Simulation summary

AgZnPS₄(100) surface in I4̄, 14.2 Å film by PBEsol -> calculated bandgap energy 2.32 eV; vs observed: bulk AgZnPS4 (phase not stated): band gap 2.76 eV
Mg₆In₂N in P4/mmm, neutral interstitial neon atom, 36-atom cell by SCAN+rVV10 -> density of electronic states g(E) within roughly 0.4 eV on either side of the Fermi level 0.313 states/eV per atom
Mg5Pd4In4 in P-1, neutral B interstitial, 26-atom cell, from the pure elements by r2SCAN -> formation energy 2.30 eV
Hf₂ZrSe₂Te₄ in P3m1, neutral tellurium vacancy (site 2 of 4), 36-atom cell by HSE06+D3(BJ) -> density of electronic states g(E) within roughly 0.4 eV on either side of the Fermi level 0.203 states/eV per atom
Y₃Sn₇(100) surface in Cmmm, 8.7 Å film by MVS -> work function 4.01 eV
monocalcium aluminate(010) surface in P2₁/m, 3.8 Å film by LDA (remark: doubtful: it includes the strain energy of another functional's geometry) -> surface energy γ 1.33 J/m2
RhPt₂B(100) surface in Pmmn, 5.6 Å film by SG4 (remark: doubtful: it includes the strain energy of another functional's geometry) -> surface energy γ 2.13 J/m2
Mg₃BeC₂ in Pn3̄m by HSE06 -> calculated density 2.508 g/cc, mean distance to the closest neighbouring atom 2.250 angstrom, lattice parameter along the a axis 5.196 angstrom, average bond length from Mg to its 4 closest atoms 2.250 angstrom, average bond length from Be to its 4 closest atoms 2.250 angstrom
AuCoS₂(101̄0) surface in R3̄m, 9.6 Å film by WC -> calculated bandgap energy 0.00 eV
Cd₂Hg₂SeTe₃ in P4̄m2, mercury-site silver, 1 in 8 by PET-OMat-S (machine-learned potential) -> substitution energy 0.27 eV
Na₃VBr₆(100) surface in C2, 6.7 Å film by r2SCAN+D3(BJ) (remark: doubtful: the cells may differ in a second way, such as a distortion that only some of them made, so their differences needn't come from the stated change) -> ionization energy 6.05 eV
SrMgPt₂Si₂ in P3̄m1 by PET-OMAD-S (machine-learned potential) -> elastic constant C44 35.75 GPa, Voigt-Reuss-Hill Poisson ratio ν_VRH 0.287, longitudinal sound speed in the polycrystalline material 4.334 km/s, transverse acoustic velocity vT in polycrystalline form 2.369 km/s, θD^el 295.7 K
B2 TiCo in Pm-3m, Au substituting for Ti, 1 in 16 by PBEsol -> density of electronic states g(E) within roughly 0.4 eV on either side of the Fermi level 1.038 states/eV per atom, spin polarisation in the vicinity of the Fermi level 9.74 %, net spin magnetization integrated over the cell 6.796 Bohr magnetons, maximum spin magnetic moment on a single atom 0.686 Bohr magnetons
MgScGa₆ in P4/mmm, gallium-site lead (site 1 of 2), 1 in 24 by r2SCAN+SOC (remark: doubtful: it includes the strain energy of another functional's geometry) -> substitution energy 0.79 eV
Ba₂SrCa in P4mm by HISS+SOC -> density of electronic states g(E) within roughly 0.2 eV on either side of the Fermi level 0.856 states/eV per atom, mean carrier speed at the Fermi energy 2.629 10⁵ m/s
LaRh₂P₂(100) surface in I4/mmm, 6.2 Å film by r2SCAN -> density of electronic states g(E) within roughly 0.2 eV on either side of the Fermi level 0.743 states/eV per atom
D03 Fe₃Ge, iron-site copper (next to 8 Fe), 4.17% Cu by PBEsol -> density of electronic states g(E) within roughly 0.4 eV on either side of the Fermi level 0.866 states/eV per atom, spin polarisation in the vicinity of the Fermi level -8.70 %, net spin magnetization integrated over the cell 38.88 Bohr magnetons, maximum spin magnetic moment on a single atom 2.584 Bohr magnetons
Sc₂SbBi(010) surface in Pbcm, 3.6 Å film by PBEsol -> electron affinity (EA) 4.79 eV
Sr₂Zn₃Ga₄Si in P4̄m2, neutral zinc vacancy (5-fold site), 30-atom cell by r2SCAN+rVV10 -> density of electronic states g(E) within roughly 0.4 eV on either side of the Fermi level 0.329 states/eV per atom
YCr2O6 in P-31m by HSE06 -> calculated bandgap energy 0.00 eV
TaWCo₄(101̄0) surface in P6₃mc, 4.0 Å film by PBEsol -> surface energy γ 3.23 J/m2
Co₇PdMn₄Ga₄ in Fd3̄m, far pair by r2SCAN-L -> density of electronic states g(E) within roughly 0.4 eV on either side of the Fermi level 0.556 states/eV per atom, spin polarisation in the vicinity of the Fermi level 44.31 %, net spin magnetization integrated over the cell 34.78 Bohr magnetons, maximum spin magnetic moment on a single atom 3.074 Bohr magnetons
Na₂ScCrSe₄ in P2/m, selenium-site chlorine (next to 1 Cr, 3 Na and 2 Sc), 1 in 16 by DD-r2SCANH -> calculated HOMO-LUMO gap 1.023 eV, net spin magnetization integrated over the cell 13 Bohr magnetons, maximum spin magnetic moment on a single atom 3.706 Bohr magnetons
KNaPdS2 in Cmc21, (010) surface, 22.0 Å film by HSE06 -> calculated bandgap energy 1.27 eV